Calculated properties

PdRh₃Ti₈ in P4/mmm, no. 123 / r2SCAN / formation energy -0.61 eV per atom
MnCeON in Pmc2₁, no. 26 / r2SCAN / formation energy -1.84 eV per atom
V12PdSi3 in Pmmm / r2SCAN / formation energy -0.41 eV per atom
SnZn₂IrBa in P4/mmm, no. 123 / r2SCAN / formation energy -0.39 eV per atom
Ga₂RhMgSc₄ in R-3m, no. 166 / r2SCAN / formation energy -0.62 eV per atom
ordered LaSb₀.₅P₀.₅ in R-3m, no. 166 / r2SCAN+rVV10 / formation energy -1.64 eV per atom
ordered CaNi₂Sn₁.₅Ge₀.₅ in P-4m2, no. 115 / r2SCAN / formation energy -0.40 eV per atom
NbGa₁₁La₆O₂₈ in C2, no. 5 / r2SCAN / formation energy -2.73 eV per atom
AuSeO₃ in P-1, no. 2 / r2SCAN+rVV10 / formation energy -0.46 eV per atom
CoMnP₂ in Pmc2₁, no. 26 / r2SCAN / formation energy -0.53 eV per atom
Al₃NiCa in P2₁/m, no. 11 / r2SCAN / formation energy -0.45 eV per atom
CsAsP2O8 in R-3 / r2SCAN / formation energy -2.06 eV per atom
ordered Rb₀.₅K₀.₅NaSe in P4mm, no. 99 / r2SCAN+rVV10 / formation energy -1.30 eV per atom
V₂TiAs₃ in Pmc2₁, no. 26 / r2SCAN / formation energy -0.70 eV per atom
ordered Mg₇Hf₀.₅Zr₀.₅ in Pm, no. 6 / r2SCAN / formation energy 0.04 eV per atom
Pd₂NiCoAs₂ in Ibam, no. 72 / r2SCAN / formation energy -0.30 eV per atom
PuCdPb₂O₆ in C2/m, no. 12 / r2SCAN+U / formation energy -1.86 eV per atom
Ca2FeNb2O8 in C2/c / r2SCAN+U / formation energy -2.92 eV per atom
IrTaHf in Pmmn, no. 59 / r2SCAN / formation energy -0.65 eV per atom
TiK₂CsF₆ in P2₁/c, no. 14 / r2SCAN+U / formation energy -3.32 eV per atom
AlBa₂O₃F in P4/nmm, no. 129 / r2SCAN / formation energy -3.31 eV per atom
C₄H₈N₆ in P2₁/c, no. 14 / r2SCAN+rVV10 / formation energy 0.02 eV per atom
AlGa₂Y in Cmcm, no. 63 / r2SCAN / formation energy -0.50 eV per atom
SrCaZn2As3 in C2/m / r2SCAN / formation energy -0.95 eV per atom
PtTa₂Se₆ in C2/m, no. 12 / r2SCAN+rVV10 / formation energy -0.72 eV per atom
CePbTl₂I₈ in P2/m, no. 10 / r2SCAN+rVV10 / formation energy -0.91 eV per atom
CrGaTe₃ in Pnma, no. 62 / r2SCAN+rVV10 / formation energy -0.42 eV per atom
VKCsCl₆ in Cm, no. 8 / r2SCAN+U+rVV10 / formation energy -1.76 eV per atom
Cu₄PtLa in P-6m2, no. 187 / r2SCAN / formation energy -0.38 eV per atom
PaBi₃Na₃Se₈ in R-3m, no. 166 / r2SCAN+rVV10 / formation energy -0.99 eV per atom
CmTe₂ in P4/nmm, no. 129 / r2SCAN+rVV10 / formation energy -1.34 eV per atom
Li2SrSiTe4 in I-42m / r2SCAN+rVV10 / formation energy -0.99 eV per atom